DFT results

When the Cu vacancy in Cu₂CdGeSe₂S₂ in Fmm2 (defect formation energy minimized over growth conditions) is calculated with r2SCAN with HSE06 band edges, the formation energy in the 0 charge state with the Fermi level at the valence band maximum is 0.86 eV and the formation energy in the -1 charge state with the Fermi level at the valence band maximum is 0.91 eV.
We ran HSE06 on Si on O's site in rutile TiO2 in P42/mnm and found that its full width at half maximum of the emission band at room temperature for hole capture at charge +3 is 0.66 eV.
When the (110) Li₅La₅Si₄N₁₂ surface in P-4b2 (terminated by a half-occupied layer of La₄N₄ over N) is calculated with r2SCAN, the energy of occupied surface states above the valence band maximum is 0.17 eV, the energy of the lowest unoccupied surface state below the CBM is 0.54 eV and the isotropic surface stress f (tensile positive) is 1.5 N/m.
We ran r2SCAN+rVV10 with HSE06 band edges on a native Sn interstitial in chalcopyrite CdSnP₂ (remark: further charges may be stable) and found that its zero-phonon line for hole capture in charge state +1 is 0.83 eV and its reorganization energy for hole capture by the q = +1 defect is 0.65 eV.
When the (110) La₃Ga₂Sn₃ surface in Cmcm (terminated by Sn over La) is calculated with r2SCAN, the E_surf is 0.95 J m-2.
We ran r2SCAN+rVV10 with HSE06 band edges on Cl on S's site in Al4(P2S6)3 in C2 (site 4c at 0.08 0.02 0.76) (remark: further charges may be stable) and found that its (+/-) transition level above the valence band is 1.80 eV and its (+/-) transition level below the conduction band is 1.40 eV.
When F on O's site in YVO4 in Cmcm (site 8f at 0 0.26 0.06, in the growth that favours it most) is calculated with r2SCAN with HSE06 band edges (remark: further charges may be stable), the formation energy in the +1 charge state with the Fermi level at the valence band maximum is -2.26 eV and the formation energy in the 0 charge state with the Fermi level at the valence band maximum is 1.22 eV.
When the (01-12) corundum-type In₂O₃ surface (terminated by O over In, from the bulk band edges) is calculated with HSE06, the EA is 4.44 eV. As measured, In2O3 (Ia-3) has an electron affinity of 4.45 eV.
We ran r2SCAN+rVV10 with HSE06 band edges on Mg on Y's site in YMgAlSe4 in Imma (remark: further charges may be stable) and found that its (0/-) acceptor level above the valence band is 0.41 eV and its (0/-) acceptor level below the conduction band is 0.99 eV.
When the (101) surface of AgCd2AlS4 in I-42m (ending in half a plane of Ag over S, from the bulk band edges) is calculated with HSE06, the ionisation energy is 6.66 eV.
When K2Mg2Si2O7 in P-31m is calculated with r2SCAN, the volume per atom is 11.3 Å³/atom.
We ran r2SCAN+rVV10 on the (001) BaBi₂ surface in P2₁/m (terminated by Bi over Ba) and found that its E_surf is 0.66 J m-2.
We ran r2SCAN on the complex formed by an As substitutional on N and a C substitutional on Ga in wurtzite GaN (remark: As_N–C_Ga can rearrange into a lower defect) and found that its Eb (> 0 is attractive) for As_N⁺ + C_Ga²⁺ ⇌ (As_N–C_Ga)³⁺ is 1.45 eV.
When W on Ge's site in diamond-cubic Ge in Fd-3m is calculated with r2SCAN with HSE06 band edges (remark: further charges may be stable), the (0/-) acceptor level above the valence band is 0.64 eV and the (0/-) acceptor level below the conduction band is 0.13 eV.
When the (101) TlSn₂Br₅ surface in I4/mcm (terminated by a half-occupied layer of Br over Br and Sn, from the bulk band edges) is calculated with HSE06, the EA is 3.76 eV.
We ran r2SCAN on the (112) LaAu₂F₈ surface in I422 (terminated by F over F and F) and found that its perpendicular relaxation of the outermost fluorine atoms away from the slab's central plane is 0.31 Å.